Computed values

Q: What does r2SCAN meta-GGA give for ScNbGe [I4/mmm]?
A: The maximum spin moment within an atomic sphere is 0.18 μ_B.

Task: estimate the r2SCAN meta-GGA result for CrMnGaC [P63mc].
Answer: maximum spin moment within an atomic sphere 2.75 μ_B, average spin splitting in the highest 1 eV of occupied states 0.011 eV, mean spin splitting ⟨ΔE$_s$⟩ of the empty bands (lowest 1 eV) 0.010 eV, max. current spin polarization P$_{max}$ 0.0 % and total energy of the lowest non-AM ordering minus that of the lowest AM ordering 4.3 meV per magnetic atom

Task: estimate the r2SCAN meta-GGA result for Zr2FeCoIr2Al2 [P-4m2].
Answer: maximum spin moment within an atomic sphere 1.45 μ_B

Task: estimate the r2SCAN+U result for K4SrNp3O12 [Im-3m].
Answer: maximum spin moment within an atomic sphere 0.96 μ_B

Q: What does r2SCAN meta-GGA give for copper magnesium fluoride (CuMgF$_5$) [Immm, #71]?
A: The maximum spin moment within an atomic sphere is 1.18 μ_B.

Task: estimate the r2SCAN+U result for SrCaMn(PO$_4$)$_2$ [P$\bar{1}$, #2].
Answer: maximum spin moment within an atomic sphere 4.14 μ_B

Task: estimate the r2SCAN+U result for barium vanadium oxide (Ba$_2$V$_2$O$_5$) [P4/mmm, #123].
Answer: maximum spin moment within an atomic sphere 1.42 μ_B

Task: estimate the r2SCAN meta-GGA result for BiVS2 [P-1].
Answer: maximum spin moment within an atomic sphere 1.62 μ_B

Task: estimate the r2SCAN+U+rVV10 result for copper technetium bromide (CuTcBr$_6$) [C2/m, #12].
Answer: maximum spin moment within an atomic sphere 2.08 μ_B

Task: estimate the r2SCAN meta-GGA result for Y$_2$CoIn$_8$ intermetallic [P4/mmm, #123].
Answer: maximum spin moment within an atomic sphere 0.53 μ_B

Q: What does r2SCAN meta-GGA give for V$_2$Ni$_3$Pt intermetallic [Pmm2, #25]?
A: The maximum spin moment within an atomic sphere is 0.35 μ_B.

Q: What does r2SCAN meta-GGA give for Ti$_3$Fe intermetallic [Cmcm, #63]?
A: The maximum spin moment within an atomic sphere is 1.37 μ_B.

Task: estimate the r2SCAN+rVV10 result for gadolinium ytterbium selenide (GdYbSe$_3$) [Cmcm, #63].
Answer: maximum spin moment within an atomic sphere 6.99 μ_B and total energy of the lowest non-AM ordering minus that of the lowest AM ordering -7.7 meV per magnetic atom

Task: estimate the r2SCAN meta-GGA result for La$_3$Co$_2$Sn$_4$ intermetallic [C2/m, #12].
Answer: maximum spin moment within an atomic sphere 1.71 μ_B

Task: estimate the r2SCAN meta-GGA result for Zr$_3$Ti$_2$Co$_4$ intermetallic [C2/m, #12].
Answer: maximum spin moment within an atomic sphere 0.44 μ_B

Q: What does r2SCAN+U give for Cs2PuBr5Cl [Cm]?
A: The maximum spin moment within an atomic sphere is 3.93 μ_B.

Task: estimate the r2SCAN+U result for CaZnMn3Si5O15 [P-1].
Answer: maximum spin moment within an atomic sphere 4.25 μ_B

Task: estimate the r2SCAN+U result for LiVSi2O6 [C2/c].
Answer: maximum spin moment within an atomic sphere 1.50 μ_B

Task: estimate the r2SCAN meta-GGA result for V$_3$Ni$_{12}$Ga intermetallic [P4/mmm, #123].
Answer: maximum spin moment within an atomic sphere 1.10 μ_B

Q: What does r2SCAN meta-GGA give for yttrium iron germanide (Y$_3$Fe$_2$Ge$_7$) [Cmmm, #65]?
A: The maximum spin moment within an atomic sphere is 1.56 μ_B.

Task: estimate the r2SCAN meta-GGA result for CrPd12Al3 [P4/mmm].
Answer: maximum spin moment within an atomic sphere 3.36 μ_B

Q: What does r2SCAN meta-GGA give for CsMn(SeO$_4$)$_2$ [C2/m, #12]?
A: The maximum spin moment within an atomic sphere is 3.32 μ_B.

Q: What does r2SCAN meta-GGA give for LaY$_2$Co$_6$ intermetallic [P6/mmm, #191]?
A: The maximum spin moment within an atomic sphere is 1.66 μ_B and the total energy of the lowest non-AM ordering minus that of the lowest AM ordering is -244 meV per magnetic atom.

Q: What does r2SCAN meta-GGA give for barium lanthanum cobalt arsenide (BaLaCo$_4$As$_4$) [P4/mmm, #123]?
A: The maximum spin moment within an atomic sphere is 0.99 μ_B and the total energy of the lowest non-AM ordering minus that of the lowest AM ordering is -156 meV per magnetic atom.